formula	symmetry	method	average Bader volume of Mo [Å^3]	average Bader volume of Pt [Å^3]
Pt3Mo	Pmmn	r2SCAN	12.2	16.2